hydroxylated α-cristobalite SiO₂(101) (single silanols, 4.9 OH/nm²), band of the Si-O stretch of OH bonded to Hf and Si (one mode per cell) at the reacting site before the step O-HfCl3* + H2 → O-HfHCl2* + HCl (earlier: HfCl4 binds at O-H and loses Cl as HCl), 1.6 nm² surface cell / rev-vdW-DF2 (remark: not checked against measurements; less sure, as it couples to atoms that were held) / infrared intensity (per cell, field normal to the surface) 37 km/mol
clean Ru(0001), band of the symmetric W-C stretch of C bonded to O and W (one mode per cell) at the reacting site after the step W(CO)6 → W(CO)5* + CO*, 1.0 nm² surface cell / rev-vdW-DF2 (remark: not checked against measurements; the product may have lower forms) / infrared intensity (per cell, field normal to the surface) 2.7 km/mol
clean, 2×1-reconstructed (001) face of silicon, band of the antisymmetric deformation of GeH3 bonded to Si (2 modes per cell) at the reacting site after the step GeH4(g) → GeH3* + H* (at the two atoms of one dimer (bare Si and bare Si)), 2.4 nm² surface cell / r2SCAN+rVV10 (remark: not checked against measurements; the product may have lower forms) / infrared intensity (per cell, field normal to the surface) 2.4 km/mol
β-Si₃N₄(101̄0) with 4.5 NH₂/nm² and 4.5 NH/nm², band of the scissor of NH2 bonded to Si (mixed with the scissor of NH2 bonded to Hf and Si; the higher in wavenumber of 2 such; one mode per cell) at the reacting site after the step N-H* + Hf(NMe2)4 → N-Hf(NMe2)3* + HNMe2, 1.3 nm² surface cell / r2SCAN+rVV10 (remark: not checked against measurements; the product may have lower forms) / infrared intensity (per cell, field normal to the surface) 9.4 km/mol
clean Mo(110), band of the rock of CH3 bonded to Si (mixed with the rock of CH3 bonded to Mo and Si; the higher in wavenumber of 2 such; one mode per cell) at the reacting site before the step Cl* + SiMe3* → SiMe3Cl (earlier: SiMe3Cl dissociates at its bond to Cl), 1.1 nm² surface cell / rev-vdW-DF2 (remark: not checked against measurements) / infrared intensity (per cell, field normal to the surface) 0.0 km/mol
(2×1)-reconstructed Ge(100) surface with each dimer capped by one SH and one H and all SH on the same side of the row, band of the bend of SH bonded to Ge and Hf (the lower in wavenumber of 2 such; one mode per cell) at the reacting site after the step S-H* + HfCl4 → S-HfCl3* + HCl, 1.3 nm² surface cell / PBEsol (remark: not checked against measurements; the product may have lower forms) / infrared intensity (per cell, field normal to the surface) 0.1 km/mol
a-InGaZnO₄ with 6.9 surface OH sites per nm², band of the O-H stretch of weakly hydrogen-bonded OH bonded to two Zn (one mode per cell) at the reacting site before the step O-H* + O-SiH3* → (O)2SiH2* + H2 (earlier: SiH3(NiPr2) binds at O-H and loses NiPr2 as HNiPr2), 1.2 nm² surface cell / PBEsol (remark: not checked against measurements; one small patch, and a learned potential made the glass; rough, from few k-points) / infrared intensity (per cell, summed over both in-plane directions) 410 km/mol
bare InP(110), band of the antisymmetric C-H stretch of CH3 bonded to N (the lower in wavenumber of 2 such; one mode per cell) at the reacting site after the step SiMe3(NMe2) → SiMe3* + NMe2*, 1.5 nm² surface cell / PBEsol (remark: not checked against measurements; the product may have lower forms; rough, from few k-points) / infrared intensity (per cell, summed over both in-plane directions) 56 km/mol